Simulation summary

Crystal; Case; Method; Remark; Result
F-Si(110) surface with each top Si atom singly terminated; etch step (*Si)(*SiF)2SiF + HF(g) → (*SiF)2SiF2 + *SiH (HF breaking the Si-Si back bond), 1.25 nm² cell; transition-state theory on RPBE//r2SCAN+rVV10; r2SCAN+rVV10 missed its lab check on barriers; "log10 of the rate of crossing the barrier in s⁻¹ (from the gas at 1 Torr, per free site, 25 °C) -28.0; log10 of the rate of crossing the barrier in s⁻¹ (from the gas at 1 Torr, per free site, 250 °C) -14.6; log10 of the rate of crossing the barrier in s⁻¹ (from the gas at 1 Torr, per free site, 600 °C) -7.4"
H-covered GaN(0001)-(2×2) surface with N adatoms; "reaction Al(CH3)3(g) + H* → Al(CH3)2* + CH4(g) (exchange with a surface group; the molecule's C atom bonds to the surface group's H atom, and the rest of the molecule stays on the surface) at a surface N adatom, 1.05 nm² cell"; transition-state theory on RPBE//r2SCAN+rVV10; "not checked against measurements; a lower path may exist"; "log10 of the rate of crossing the barrier in s⁻¹ (from the gas at 1 Torr, per free site, 700 °C) -4.0; log10 of the rate of crossing the barrier in s⁻¹ (from the gas at 1 Torr, per free site, 900 °C) -3.2; log10 of the rate of crossing the barrier in s⁻¹ (from the gas at 1 Torr, per free site, 1100 °C) -2.6"
H-covered (0001) surface of 4H-SiC; reaction SiHCl(g) + H* → SiH2Cl* (insertion in a surface bond) at a surface Si atom, 0.98 nm² cell; transition-state theory on rev-vdW-DF2//r2SCAN+rVV10; not checked against measurements; "log10 of the rate of crossing the barrier in s⁻¹ (from the gas at 1 Torr, per free site, 1100 °C) 2.1; log10 of the rate of crossing the barrier in s⁻¹ (from the gas at 1 Torr, per free site, 1350 °C) 2.1; log10 of the rate of crossing the barrier in s⁻¹ (from the gas at 1 Torr, per free site, 1600 °C) 2.1; log10 of the rate constant of crossing the barrier in s⁻¹ (from the adsorbed state, 1100 °C) 11.0"
OH-terminated α-cristobalite SiO2(101) (4.9 single silanols/nm²); "etch step (*CH2)(*O)2SiF + H2O(g) → (*O)2SiF(OH) + *CH3 (H2O breaking the Si-C back bond; CH2 in place of one of the site's O neighbours), 1.63 nm² cell"; transition-state theory on ωB97M-V//r2SCAN+rVV10; r2SCAN+rVV10 missed its lab check on barriers; "log10 of the rate of crossing the barrier in s⁻¹ (from the gas at 1 Torr, per free site, 25 °C) -31.8; log10 of the rate of crossing the barrier in s⁻¹ (from the gas at 1 Torr, per free site, 250 °C) -17.4; log10 of the rate of crossing the barrier in s⁻¹ (from the gas at 1 Torr, per free site, 600 °C) -9.6; log10 of the rate constant of crossing the barrier in s⁻¹ (from the adsorbed state, 25 °C) -29.1; log10 of the rate constant of crossing the barrier in s⁻¹ (from the adsorbed state, 250 °C) -11.3; log10 of the rate constant of crossing the barrier in s⁻¹ (from the adsorbed state, 600 °C) -1.9"
2×1-reconstructed Si(001), otherwise H-terminated; reaction SiH4(g) → SiH3* + H* (dissociative adsorption) at the two atoms of one dimer (bare Ge and bare Ge), 2.36 nm² cell; transition-state theory on RPBE//r2SCAN+rVV10; r2SCAN+rVV10 missed its lab check on barriers; "log10 of the rate of crossing the barrier in s⁻¹ (from the gas at 1 Torr, per free site, 400 °C) -2.4; log10 of the rate of crossing the barrier in s⁻¹ (from the gas at 1 Torr, per free site, 600 °C) -1.0; log10 of the rate of crossing the barrier in s⁻¹ (from the gas at 1 Torr, per free site, 800 °C) -0.2; log10 of the rate of crossing the barrier in s⁻¹ (from the gas at 1 Torr, per free site, 1000 °C) 0.5"
bare amorphous InGaZnO4; "etch step *ZnCl + HCl(g) → *ZnCl-Cl + H (on 1 O) (HCl splitting its H-Cl bond; once the site has reacted with 1 HCl), at a site with one Zn that starts bonded to O at 1.96, O at 1.97, O at 2.05 and Cl at 2.30 Å, 1.16 nm² cell"; transition-state theory on HSE06-D3(BJ)//r2SCAN+rVV10; "not checked against measurements; a barrierless path may exist; one patch of a glass that a learned potential made; the reference surface relaxed to a lower form"; "log10 of the rate of crossing the barrier in s⁻¹ (from the gas at 1 Torr, per free site, 600 °C) 4.8; log10 of the rate constant of crossing the barrier in s⁻¹ (from the adsorbed state, 25 °C) 10.8; log10 of the rate constant of crossing the barrier in s⁻¹ (from the adsorbed state, 250 °C) 11.6; log10 of the rate constant of crossing the barrier in s⁻¹ (from the adsorbed state, 600 °C) 12.0"
Cl/Ge(001)-(2×1); "reaction GeH4(g) + Cl* → H* + GeH3Cl(g) (exchange with a surface group; the two bonds swap partners) at a surface Sn atom next to Ge, 2.56 nm² cell"; transition-state theory on ωB97M-V//r2SCAN+rVV10; not checked against measurements; "log10 of the rate of crossing the barrier in s⁻¹ (from the gas at 1 Torr, per free site, 300 °C) -8.3; log10 of the rate of crossing the barrier in s⁻¹ (from the gas at 1 Torr, per free site, 400 °C) -6.6; log10 of the rate of crossing the barrier in s⁻¹ (from the gas at 1 Torr, per free site, 500 °C) -5.4; log10 of the rate constant of crossing the barrier in s⁻¹ (from the adsorbed state, 300 °C) -0.3; log10 of the rate constant of crossing the barrier in s⁻¹ (from the adsorbed state, 400 °C) 1.5"
fluorine-passivated wurtzite ZnO(10-10) with 11.9 fluorine atoms per nm²; ligand transfer F* + GeCl4 → Cl* + GeFCl3, which hands Cl to a top Zn atom (originally bonded to 4 F and 1 O), 1.34 nm² cell; transition-state theory on RPBE//r2SCAN+rVV10; "r2SCAN+rVV10 missed its lab check on barriers; the surface is metastable, as it has a lower form"; "log10 of the rate of crossing the barrier in s⁻¹ (from the gas at 1 Torr, per free site, 150 °C) -12.2; log10 of the rate of crossing the barrier in s⁻¹ (from the gas at 1 Torr, per free site, 250 °C) -9.7; log10 of the rate of crossing the barrier in s⁻¹ (from the gas at 1 Torr, per free site, 350 °C) -8.0"
2×1-reconstructed clean Ge(001); reaction SiHCl3(g) → SiCl3* + H* (dissociative adsorption) at neighbouring atoms of two dimers in one row (bare Ge and bare Ge), 2.56 nm² cell; transition-state theory on rev-vdW-DF2//r2SCAN+rVV10; r2SCAN+rVV10 missed its lab check on barriers; "log10 of the rate of crossing the barrier in s⁻¹ (from the gas at 1 Torr, per free site, 300 °C) 0.4; log10 of the rate of crossing the barrier in s⁻¹ (from the gas at 1 Torr, per free site, 400 °C) 0.5; log10 of the rate of crossing the barrier in s⁻¹ (from the gas at 1 Torr, per free site, 500 °C) 0.6; log10 of the rate constant of crossing the barrier in s⁻¹ (from the adsorbed state, 300 °C) 8.5; log10 of the rate constant of crossing the barrier in s⁻¹ (from the adsorbed state, 400 °C) 9.0; log10 of the rate constant of crossing the barrier in s⁻¹ (from the adsorbed state, 500 °C) 9.4"
β-Si3N4(0001) (clean surface); "etch step *Si + *NH2 + HCl(g) → *Si-Cl + NH3(g) (HCl turning NH2 into NH3; once the site has reacted with 2 HCl), 1.50 nm² cell"; transition-state theory on rev-vdW-DF2//r2SCAN+rVV10; "not checked against measurements; the products lie above the transition state; the surface is metastable, as it has a lower form"; "log10 of the rate of crossing the barrier in s⁻¹ (from the gas at 1 Torr, per free site, 250 °C) 3.7; log10 of the rate of crossing the barrier in s⁻¹ (from the gas at 1 Torr, per free site, 600 °C) 3.5; log10 of the rate constant of crossing the barrier in s⁻¹ (from the adsorbed state, 25 °C) 4.2; log10 of the rate constant of crossing the barrier in s⁻¹ (from the adsorbed state, 250 °C) 7.9; log10 of the rate constant of crossing the barrier in s⁻¹ (from the adsorbed state, 600 °C) 10.0"
(110) face of molybdenum with 0.5 monolayer of atomic oxygen in a (2×1) superstructure on threefold-coordinated hollow sites; reaction NH3 → NH2* + H* (dissociative adsorption), 1.12 nm² cell; transition-state theory on r2SCAN+rVV10; this method missed its lab check on barriers; "log10 of the rate of crossing the barrier in s⁻¹ (from the gas at 1 Torr, per free site, 300 °C) 4.3; log10 of the rate of crossing the barrier in s⁻¹ (from the gas at 1 Torr, per free site, 400 °C) 4.0; log10 of the rate constant of crossing the barrier in s⁻¹ (from the adsorbed state, 100 °C) 1.2; log10 of the rate constant of crossing the barrier in s⁻¹ (from the adsorbed state, 200 °C) 3.6; log10 of the rate constant of crossing the barrier in s⁻¹ (from the adsorbed state, 300 °C) 5.1; log10 of the rate constant of crossing the barrier in s⁻¹ (from the adsorbed state, 400 °C) 6.2"
uncovered (110) surface of SnO2 in the rutile structure; ligand transfer O* + SO2Cl2 → O-SO2Cl* + Cl*, which hands Cl to a top Sn atom (originally bonded to 5 O), 1.29 nm² cell; transition-state theory on ωB97M-V//r2SCAN+rVV10; "not checked against measurements; a higher saddle may lie on the way; sensitive to the slab's thickness; the barrier may be largely the molecule's release from another site"; "log10 of the rate of crossing the barrier in s⁻¹ (from the gas at 1 Torr, per free site, 350 °C) -1.4; log10 of the rate constant of crossing the barrier in s⁻¹ (from the adsorbed state, 150 °C) -6.6; log10 of the rate constant of crossing the barrier in s⁻¹ (from the adsorbed state, 250 °C) -2.9; log10 of the rate constant of crossing the barrier in s⁻¹ (from the adsorbed state, 350 °C) -0.4"
F-covered monoclinic HfO2(-111), 18.3 F atoms/nm²; ligand transfer F* + HI → I* + HF, which hands I to a top Hf atom (originally bonded to 5 F and 3 O), 1.31 nm² cell; transition-state theory on RPBE//r2SCAN+rVV10; "r2SCAN+rVV10 missed its lab check on barriers; a lower path may exist; the starting site has a lower form; the surface is metastable, as it has a lower form"; "log10 of the rate of crossing the barrier in s⁻¹ (from the gas at 1 Torr, per free site, 150 °C) -18.7; log10 of the rate of crossing the barrier in s⁻¹ (from the gas at 1 Torr, per free site, 250 °C) -14.6; log10 of the rate of crossing the barrier in s⁻¹ (from the gas at 1 Torr, per free site, 350 °C) -11.9"
AlF3/α-AlF3(01-12) with one AlF3 unit added; ligand transfer F* + BBr3 → Br* + BFBr2, which hands Br to the added Al atom (originally bonded to 5 F), 1.92 nm² cell; transition-state theory on ωB97M-V//r2SCAN+rVV10; "r2SCAN+rVV10 missed its lab check on barriers; the barrier may be largely the molecule's release from another site"; "log10 of the rate of crossing the barrier in s⁻¹ (from the gas at 1 Torr, per free site, 150 °C) -1.6; log10 of the rate of crossing the barrier in s⁻¹ (from the gas at 1 Torr, per free site, 250 °C) -1.3; log10 of the rate of crossing the barrier in s⁻¹ (from the gas at 1 Torr, per free site, 350 °C) -1.0; log10 of the rate constant of crossing the barrier in s⁻¹ (from the adsorbed state, 150 °C) 2.2; log10 of the rate constant of crossing the barrier in s⁻¹ (from the adsorbed state, 250 °C) 4.0; log10 of the rate constant of crossing the barrier in s⁻¹ (from the adsorbed state, 350 °C) 5.3"